Simulation summary

When the Cl-Zn pair (Cl_O–Zn_Ga) in monoclinic Ga2O3 (energetically preferred configuration in each charge state) is calculated with HSE06 (remark: not checked against measurements), the (+/0) defect level above the top of the valence band is 0.54 eV, the ∂(ε(+1/0) − E_VBM)/∂P is -14 meV/GPa and the rate of change with pressure of EC − ET for the (+1/0) level is 60 meV/GPa.
When Ta on Al's site in α-Al2O3 [R-3c] (net spin 1 μB at charge +1 and 2 μB at charge 0) is calculated with HISS (remark: this method missed its lab check), the (+/0) defect level above the top of the valence band is 6.14 eV and the (+/0) defect level below the bottom of the conduction band is 3.31 eV.
We ran DD-RSH-CAM on Be on Mo's site in 2H-MoTe2 [P63/mmc] (remark: not converged with the cell's size) and found that its (0/-) defect level above the top of the valence band is 0.44 eV and its (0/-) defect level below the bottom of the conduction band is 0.70 eV.
We ran DD-r²SCAN on O on C's site next to interstitial H in 4H-SiC [P63mc] (on the quasi-cubic site of C, net spin 0 μB at charge +1 and 1 μB at charge 0, in a metastable form at charge +1) and found that its (+/0) defect level above the top of the valence band is 3.00 eV and its (+/0) defect level below the bottom of the conduction band is 0.51 eV.
We ran DD-r²SCAN on the Ba-F pair (Ba_Hf–F_i) in monoclinic HfO2 (energetically preferred configuration in each charge state) (remark: not checked against measurements) and found that its (-/3-) defect level above the top of the valence band is 2.62 eV, its ∂(ε(-1/-3) − E_VBM)/∂P is 28 meV/GPa and its rate of change with pressure of EC − ET for the (-1/-3) level is -20 meV/GPa.
When B on Si's site next to Pt on Si's site in diamond cubic Si [Fd-3m] (net spin 0 μB at charge +1 and 1 μB at charge 0) is calculated with HISS (remark: this method missed its lab check), the (+/0) defect level above the top of the valence band is 0.36 eV and the (+/0) defect level below the bottom of the conduction band is 1.06 eV.
We ran G0W0 from r²SCAN + r²SCAN relaxation energies on a Ru-for-Bi substitution (Ru_Bi) in Aurivillius-phase SrBi2Ta2O9 [#36] (remark: less sure for a partly filled d or f shell; a charge may not be stable; the host's gap is unsure; not converged with the cell's size; not checked against measurements) and found that its (4+/3+) defect level above the top of the valence band is 1.11 eV.
We ran HSE06 on the O-S pair (O_N–S_N) in wurtzite AlN [#186] (energetically preferred configuration in each charge state) (remark: the pair may not be bound; its two charges lie on unlike sites or axes; not checked against measurements) and found that its (2+/0) defect level above the top of the valence band is 4.31 eV, its ∂(ε(+2/0) − E_VBM)/∂P is 17 meV/GPa and its rate of change with pressure of EC − ET for the (+2/0) level is 27 meV/GPa.
We ran HSE06 on an adatom of Cr on free-standing monolayer phosphorene (remark: the same atoms are lower as another defect; such values missed their lab check) and found that its (+/0) defect level above the top of the valence band is 0.93 eV, its (+/0) defect level below the bottom of the conduction band is 0.67 eV and its (+1/0) transition level referenced to vacuum is -4.53 eV.
We ran r2SCAN on the La-Ti pair (La_Zr–Ti_Hf) in ordered Hf0.5Zr0.5O2 [#7] (alloy with ordered site occupancies, energetically preferred defect structure taken separately for each charge) (remark: its two charges lie on unlike sites or axes; not checked against measurements) and found that its (-/2-) defect level above the top of the valence band is 3.44 eV, its ∂(ε(-1/-2) − E_VBM)/∂P is 19 meV/GPa and its rate of change with pressure of EC − ET for the (-1/-2) level is -6 meV/GPa.